{"compound": "alpha-Al2O3", "system": "Mn-on-Al substitution (MnAl), charge -1, spin 5/2, about C3 symmetry, nucleus: Al with 6 O at 1.80 to 2.00 Å, 3.16 Å from the atom with the most spin, mean of 3 alike", "method": "hybrid DFT (HSE06)", "²⁷Al CQ [MHz]": -4.22, "nuclear quadrupole coupling asymmetry η": 0.70, "Voronoi atomic spin population ρ [electrons]": 0.002, "s-projected spin magnetization within the atom's PAW sphere [electrons]": 0.001, "PAW-sphere p spin population of the atom [electrons]": 0.001, "Nd↑ − Nd↓ in the atom's PAW sphere [electrons]": 0.001}
{"compound": "wurtzite AlN", "space_group": "P63mc", "system": "Be on Al's site next to a vacancy of Al, charge -1, spin 3/2, about Cs symmetry, nucleus: Al with 4 N at 1.87 to 1.91 Å, 1.87 Å from the atom with the most spin, mean of 2 alike", "method": "hybrid DFT (HSE06)", "remark": "a state with opposed spins is lower; the ground state is unsure; the sign means little, as η is near 1", "²⁷Al CQ [MHz]": 4.67, "nuclear quadrupole coupling asymmetry η": 0.91}